[DD-r2SCAN] monoclinic hafnium(IV) oxide, point defect Re_Hf, net spin 0 μB at charge +3 and 1 μB at charge +2 (remark: the host also self-traps holes; such barriers missed their lab check, and real ones can be far lower): classical activation energy for hole capture at charge +2, from the CC diagram = 0.12 eV, Marcus barrier for hole capture in charge state +2 = 0.09 eV